Calculated properties

perovskite SrZrO3 with 1 W for Zr and 1 Sr vacancy in 8 formula units (lowest arrangement found, stress-free, space group P1, pseudocubic axes a ≤ b ≤ c, single domain at 0 K and fixed strain) was studied in r2SCAN+rVV10 with PBEsol's Born charges and ε∞ (remark: this method missed its lab check; the cell is polar, so this may be a frozen ferroelectric's response), where its isotropic average of the static dielectric tensor equals 43.0, its static dielectric constant ε_0 in the a direction equals 49.9, its static ε_r along b equals 43.5 and its static ε_r along c equals 35.7.
The reaction O-H* + SiH3(NiPr2) → O-SiH3* + HNiPr2 (first ligand exchange) on hydroxylated bixbyite Y₂O₃(111) with 3.1 bridging OH/nm² (A = 1.94 nm² per surface cell) was studied in HSE06-D3(BJ)//r2SCAN+rVV10 (remark: r2SCAN+rVV10 missed its lab check on barriers; a higher saddle may lie on the way; the path ends above the lowest product, and the step's own rise may be far lower), where its overall energy barrier including desorption (largest rise from any state to a later one) equals 1.29 eV.
Within r2SCAN on r2SCAN+rVV10 geometries, a surface Ta atom (bonded to 5 N, and to O of the adsorbate; 0.6 Å below the adsorbate-free surface's top heavy atom) beside intact adsorbed AlMe2(OiPr) on clean, distorted cubic TaN(100) surface (θ = 0.65 nm⁻²) (remark: the thin slab distorts; the surface is metastable, as it has a lower form) is found to have a ground-state Bader charge of Ta of 1.84 e and a Bader charge on Ta in the core-hole state, including the charge of the hole of 1.33 e.
Within transition-state theory with Eckart tunneling on PW6B95-D3(BJ)//ωB97X-D3(BJ), the gas-phase ligand exchange WH2Cp2 + AlI3 → WHCp2I + AlHI2 (remark: not checked against measurements; the pair may be trapped as a complex) is found to have a log₁₀[k_∞(100 °C)/(cm³ molec⁻¹ s⁻¹)] of -18.7, a log₁₀[k_∞(200 °C)/(cm³ molec⁻¹ s⁻¹)] of -18.2, a log₁₀[k_∞(300 °C)/(cm³ molec⁻¹ s⁻¹)] of -17.9 and a log₁₀[k_∞(400 °C)/(cm³ molec⁻¹ s⁻¹)] of -17.6.
Within PBEsol on r2SCAN geometries, Pd_W substitutional defect in amorphous Ta₄₀W₃₅Si₂₅ (mean across local environments, one per site) (remark: not checked against measurements; a learned potential made the glass; only 2 sites gave a value) is found to have a substitutional energy with respect to bulk palladium and bulk tungsten of -0.64 eV.
the reaction MoH2Cp2* + O* → MoH2(cyclo[CCHCHCHCH])(Cp)* + OH* on Mo(110) was studied in RPBE//rev-vdW-DF2 (remark: an adsorbate's ring lies on the surface, and has nearly left its metal), where its activation energy relative to the separately adsorbed reactants equals 1.58 eV.
Within r2SCAN+rVV10, an isolated GaN(0001) slab of 7 cation planes built from the P6_3mc wurtzite phase (2×2 lateral cell of 35 Å², positive face decorated with OH⁻ and negative face with H⁺, 3 per face per cell) (remark: not checked against measurements) is found to have an in-plane surface stress τ in the direction of the 6.37 Å cell vector (positive in tension) of 1.91 N/m, a surface stress perpendicular to the 6.37 Å cell edge (tensile positive) of 1.34 N/m and an absolute in-plane shear surface stress parallel to the 6.37 Å cell edge of 0.01 N/m.
The reaction Si-O + HCl → Si-Cl + H-O of one molecule with one Si-O bond in a-Al₂SiO₅ (attack at the Si of one SiO4 unit, 1.61 Å bond taken as typical, leaving O shared by 2 Si with a bridging angle of 144°) was studied in transition-state theory on r2SCAN+rVV10 (remark: not checked against measurements; a learned potential made the glass; other bonds change too; may be several orders of magnitude too high; the search is unsure in glasses with a metal; includes the molecule's move from another atom, where it may react more easily; rough, as the saddle's unstable mode wasn't resolved; no tunnelling or back reaction), where its log₁₀ of the elementary-step rate constant in s⁻¹ once the molecule has reached the bond, at 25 °C equals -35.5.
The band of the torsion of OH bonded to Si (mixed with the bend of OH bonded to two Zn; bend of OH bonded to Ga and In; one mode per cell) at the reacting site after the step O-SiH3* + H2O → O-SiH2(OH)* + H2 (earlier: SiH3(NiPr2) binds at O-H and loses NiPr2 as HNiPr2) on amorphous InGaZnO4 with 6.9 OH per nm² (1.2 nm² cell) was studied in rev-vdW-DF2 (remark: such values missed their lab check in r2SCAN+rVV10; one small patch, and a learned potential made the glass; the product may have lower forms), where its harmonic normal-mode frequency equals 854 cm-1.
An O atom (bonded to 3 Ga at 1.81 to 1.97 Å) in amorphous 1:4:1 indium-gallium-zinc oxide (sample 3, generated by quenching, no defect introduced) was studied in r2SCAN with semicore states (remark: such values missed their lab check; a learned potential made the glass), where its oxygen-17 quadrupolar coupling C_Q equals 3.63 MHz.
W on Nb's site at the 1/2⟨111⟩ screw dislocation in Nb in Im-3m (Burgers vector 1/2⟨111⟩, line along ⟨111⟩, one defect per 8.5 Å of line) was studied in GGA-PBEsol, where its nearest-neighbor distance of W in the bulk equals 2.80 Å and its Löwdin atomic charge on W (bulk) equals 0.12 e.
A Ga atom (neighbours O at 1.81, 1.83, 1.88 and 1.98 Å; nearest metal In at 2.99 Å; 2.44 Å from the defect) at interstitial H (charge +1; as a hydroxyl; nearest metals Ga at 2.4 Å, Zn at 2.6 Å, Zn at 2.7 Å, In at 2.7 Å and Ga at 3.0 Å) in amorphous 2:1:3 indium-gallium-zinc oxide was studied in r²SCAN (remark: not checked against measurements; a learned potential made the glass; without the cell's charged background, about 0.2 eV higher per unit of positive charge; with the core hole its sign may differ), where its initial-state ΔBE(Ga 1s) vs. the Ga mean in the defect-free film equals 0.21 eV and its initial-state ΔBE(Ga 1s) vs. the same atom without the defect equals 0.32 eV.
the reaction HBr* → Br* + H* on Sc/Si-terminated ScSi(010) (axes c < a < b) was studied in rev-vdW-DF2 (remark: the saddle is mainly another motion than the bond's breaking), where its breaking Br-H bond distance at the TS equals 1.50 Å, its ν_imag of the transition state (magnitude, slab frozen) equals 50 cm-1, its net atomic Bader charges summed over the adsorbate in the transition state equals -0.20 e and its ZPE correction to the forward barrier equals -0.03 eV.
Within r²SCAN, Pd diffusion via vacancies in tantalum carbide in Fm3̄m, cubic (on the C sublattice, in a pair with one C vacancy) is found to have a Bader charge on Pd at the saddle point of -0.98 e, a m_Pd at the TS of 0 μ_B, a defect relaxation volume in the saddle-point configuration of 17.1 Å³, a shortest Pd-C interatomic distance at the saddle point of 2.08 Å and a shortest Pd-Ta interatomic distance at the saddle point of 2.45 Å.
Within r2SCAN ΔSCF on r2SCAN+rVV10 geometries, a C atom (in C11H20O2; bonded to 2 C and O) of reacted 2,2,6,6-tetramethyl-3,5-heptanedione (enol) (turned into C12H23O2 (with CH3 from the slab, on Si)) on amorphous SiO₂ slab with 2.1 –OSiMe3/nm² and 2.1 OH/nm² on its surface (θ = 0.69 nm⁻²) (remark: its lab check passed, but had no case like this; one small patch, and a learned potential made the glass; the surface is metastable, as it has a lower form; other products may be lower) is found to have a C 1s core ionization energy (relative to the vacuum level of the surface with no adsorbate, calibrated using one experimental peak) of 290.53 eV.
Within r2SCAN on r2SCAN+rVV10 geometries, an O atom (bonded to C and Ti) of intact adsorbed Ti(OiPr)4 on bare Cu(111) (coverage 0.67 per nm²) (remark: the hole is probably overscreened in this small cell; a charge-transfer final state, so the main line may lie higher) is found to have a Bader charge on O in the core-hole state, including the charge of the hole of -0.71 e and a number of electrons gained by the adsorbate on core-hole formation from Bader analysis, which overestimates the charge transfer of 0.65.
Within r2SCAN+rVV10 with HSE06 band edges, the Pd interstitial (Pdᵢ) in galena (lead sulfide) (using elemental reference phases for the atomic chemical potentials) (remark: a lower state may be missing; not checked against measurements) is found to have a midgap formation energy of 1.00 eV and a most stable charge state with the Fermi level at midgap of 0.00 e.
An In atom (neighbours O at 2.03, 2.06, 2.09 and 2.10 Å; nearest metal Zn at 2.94 Å; 3.07 Å from the defect) at interstitial H (charge +1; as a hydroxyl; nearest metals In at 2.6 Å, In at 2.7 Å, In at 3.0 Å, In at 3.1 Å and In at 3.1 Å) in In-Zn-O in the amorphous phase (In:Zn at. ratio 2:1) was studied in HSE06 ΔSCF on r2SCAN geometries (remark: not checked against measurements; a learned potential made the glass; includes a lasting rearrangement of the glass; without the cell's charged background, about 0.2 eV higher per unit of positive charge), where its In 3d binding energy relative to the average for indium in the defect-free film equals 0.00 eV.
Within HSE, the N-F pair (N(O)–F(O)) in hafnon (hafnium silicate) (lowest-energy configuration for each charge state) (remark: the supercell may bias an open shell's anisotropy; its two charges lie on unlike sites or axes; not checked against measurements) is found to have a Fermi level above E_V at which the stable charge state changes between +1 and 0, for a hydrostatic volume change of -1.5% of 2.124 eV, a Fermi level above E_V at which the stable charge state changes between +1 and 0, for a hydrostatic volume change of +1.5% of 2.157 eV, a Fermi level above E_V at which the stable charge state changes between +1 and 0, with -2% biaxial strain in the (001) plane of 2.089 eV, a Fermi level above E_V at which the stable charge state changes between +1 and 0, with +2% biaxial strain in the (001) plane of 2.167 eV, a defect level E(+1/0) − E_v in the most stable orientation, uniaxially stressed along [100] to -1% strain of 2.164 eV and a defect level E(+1/0) − E_v in the most stable orientation, uniaxially stressed along [100] to +1% strain of 2.184 eV.
Mn on Ag's site at the 1/2⟨110⟩ edge dislocation in silver in Fm3̄m, cubic (b = 1/2⟨110⟩, line direction ⟨112⟩, slip plane (111), defect spacing of 9.9 Å along the line) was studied in GGA-PBEsol, where its nearest-neighbor distance of Mn in the bulk equals 2.84 Å, its Löwdin atomic charge on Mn (bulk) equals 0.43 e and its Hirshfeld moment on the Mn atom in the bulk crystal equals 4.02 μ_B.
Within HSE, an Os substitutional on Ga (Os(Ga)) in beta-gallium oxide (charge +1, spin 1, on the Ga site with 6 O at a mean 2.00 Å, about Cs symmetry, nucleus: O with 2 Ga at 1.86 to 1.97 Å and 1 Os at 1.99 Å, 1.99 Å from the atom with the most spin, mean of 2 alike) is found to have an atomic p spin population ρ_p (PAW sphere) of 0.053 electrons.
Ho-doped antipolar orthorhombic Pbca Hf₀.₅Zr₀.₅O₂ with 12.5% Ho on the cation sites and 3.12% charge-compensating O vacancies on the O sites (zero pressure, one Hf₁₄Zr₁₄Ho₄O₆₂ SQS) was studied in GGA-PBEsol (remark: not checked against measurements), where its shortest pseudocubic lattice parameter equals 5.055 Å, its intermediate pseudo-cubic cell parameter equals 5.117 Å and its length of the longest pseudocubic cell edge equals 5.250 Å.
Within HSE06-D3//r2SCAN+rVV10, CF₂ adsorbed on unpassivated 4H-SiC(112̄0) (not dissociated, surface concentration 0.93E14 cm-2) (remark: the same calculation in r2SCAN+rVV10 missed its lab check; at best metastable, as a reacted form is lower in r2SCAN+rVV10) is found to have an E_slab+ads − E_slab − E_ads,free of -3.06 eV.
Within r²SCAN, an ordered alloy with Cd on 1 of 8 Ga sites in GaAs in F-43m (neutral Ga7CdAs8 cell of symmetry F-43m, in shear on (111) along [11-2], other stresses relaxed) is found to have an ε_⊥ (normal to the slip plane) at shear strain γ = 21% of -0.3 %, an ε_⊥ (normal to the slip plane) at shear strain γ = 24.5% of -0.5 %, an ε_⊥ (normal to the slip plane) at shear strain γ = 28% of -0.7 %, an ε_⊥ (normal to the slip plane) at shear strain γ = 31.5% of -0.9 %, an ε_⊥ (normal to the slip plane) at shear strain γ = 35% of -1.1 % and an ε_⊥ (normal to the slip plane) at shear strain γ = 38.5% of -1.3 %.
Within r2SCAN+rVV10, the band of the O-H stretch of hydrogen-bonded OH bonded to two Al (the lower in wavenumber of 2 such; one mode per cell) at the reacting site after the step O-H* + SiPh(OMe)3 → O-SiPh(OMe)2* + MeOH on hydroxylated α-Al₂O₃(0001) with a bridging OH density of 15.3 nm⁻² (in-plane cell area of 1.4 nm²) (remark: not checked against measurements; the product may have lower forms) is found to have a per-cell infrared absorption intensity for light polarized normal to the surface of 180 km/mol.
A Si atom (bonded to 4 N at 1.68 to 1.89 Å; 3.3 Å from the defect's centre; 5.0 Å into the amorphous Si3N4 from the interface at the N face (000-1) of Al0.25Ga0.75N) at an N vacancy (charge +3; 3.7 Å into the amorphous Si3N4 from the interface at the N face (000-1) of Al0.25Ga0.75N) in a stack of Al₀.₂₅Ga₀.₇₅N capped with Si₃N₄ on its polar surfaces was studied in r2SCAN ΔSCF on HSE06 geometries (remark: atoms' shifts narrowly missed their lab check; one small model of the interface; includes a wider rearrangement of the stack; atoms move off their sites; a bond of the stack has broken; the frozen core made Si's shifts 12% too large in test molecules), where its Si 2p binding energy shift relative to the average inside the defect-free amorphous Si₃N₄ equals 1.73 eV.
hydrogen interstitial (H_i) in a-In-Si-Zn-O with In:Si:Zn = 3:1:2 (structure 3, 145 atoms per cell, E_F = E_C, μ = ½E(H₂)) was studied in DD-PBE0 (remark: a learned potential made the glass; not checked against measurements), where its site-minimum formation energy, charge +1 equals -0.49 eV, its formation energy at the most stable site in charge state -1 (hydride only at charge -1) equals -0.26 eV and its formation energy E_f at the most favorable site for OH with two neighboring trapped electrons at charge -1 equals -0.71 eV.
Within r²SCAN, bulk GaP (F-43m) in which 3.12% of the gallium sites are occupied by aluminum (impurity density 7.7×10²⁰ cm⁻³) (periodic dopants in the neutral charge state, lattice vectors of the r2SCAN-relaxed undoped host, spin-orbit effects omitted) (remark: not checked against measurements) is found to have a folding-corrected conduction band slope dE/dk relative to the undoped band's, at the energy one electron per dopant would fill up to of 1, a spectral weight of the unfolded conduction band at the level corresponding to one electron per dopant of 99 %, a fraction of conduction-band weight on aluminum at the level one electron per dopant would fill to of 1.1 % and a projected weight of the undoped conduction band on the atom to be replaced, at the level one electron per dopant would reach of 1.9 %.
Within r2SCAN with HSE06 band edges, an Au substitutional on Zr (Au(Zr)) in zircon-type ZrSiO₄ (remark: spin-orbit coupling matters here, and is left out; less sure for a partly filled d or f shell; a charge may not be stable; the carriers may be the host's own; the host's gap may be too narrow) is found to have a transition level (3+/+) above E_v of 0.23 eV and a transition level (3+/+) below E_c of 6.22 eV.
Within harmonic transition-state theory on RPBE//rev-vdW-DF2, the reaction Ni(acac)2* → Ni(CH3C(O)CC(CH3)O)(acac)* + H* on Al/Ni-terminated NiAl(110) precovered with 1.8 CH3CH(CH2)CH3 per nm² (1.64 nm² cell, acac: acetylacetonate) (remark: any barrier to entering the layer is left out; may be too fast, as any rise to the separated fragments isn't counted) is found to have a log10 of the reactive uptake coefficient at 300 °C, excluding site blocking by the layer of -29.6.
the gas-phase abstraction reaction of Br atoms with SiH₂Cl₂ to give SiHCl₂ and HBr was studied in r2SCAN-D4//ωB97X-D3(BJ), where its Δ_rH(298 K) equals -0.8 kJ/mol.
A Si atom (bonded to 1 O at 1.83 Å and 3 C at 1.85 to 1.86 Å; 1.9 Å from the defect's centre; 2.3 Å into the 4H-SiC from the interface) at a C vacancy (charge +1; spin moment 1 μB; 2.2 Å into the 4H-SiC from the interface) in a stack of SiO₂/4H-SiC(112̄0) was studied in HSE06 ΔSCF (remark: atoms' shifts narrowly missed their lab check; one small model of the interface; the mean of any spin-split line; atoms move off their sites; the frozen core made Si's shifts 12% too large in test molecules), where its Si 2p BE shift (reference: mean peak position inside defect-free 4H-SiC) equals 1.54 eV.